Simulation summary

According to PW91, L10 AuAg (P4/mmm) has an enthalpy of formation of -0.06 eV/atom. As measured, Ag0.5Au0.5 (alloy, Fm-3m) has a formation enthalpy of -0.95 kcal/mol (solid solution). At the GGA-PBEsol level, a (11-20) slab of ordered Mg0.25Zn0.75O (P3m1) (4.9 Å film) shows an electron affinity χ of 3.94 eV. According to r²SCAN, the (010) surface of TaNbAsP (Imm2) (3.4 Å film) has an E_vac − E_VBM of 5.04 eV. At the GGA-PBE level, the (11-20) surface of In2GaAl2Sb5 (R3m) (6.8 Å film) shows an E_vac − E_VBM of 4.73 eV. At the PET-MAD-S 1.6 (machine-learned potential) level, a neutral Va_Te center (site 3 of 3) in a sheet of ordered GaTe0.5Se0.5 (36-atom cell, from the pure elements) shows an energy of formation of 2.49 eV. At the SCAN level, a Mo_W center in WS3 (tungsten(VI) sulfide) (Pm-3m) (1 in 8) shows a theoretical energy gap between occupied and unoccupied states of 0.000 eV. At the r²SCAN level, a (110) slab of Mo5As4 (I4/m) (13.5 Å film) (remark: doubtful: it includes the strain energy of another functional's geometry) shows a γ_surf of 1.06 J/m^2. At the r²SCAN level, a (11-20) slab of CdGePAs (R3m) (4.1 Å film) shows an E_vac − E_VBM of 5.63 eV.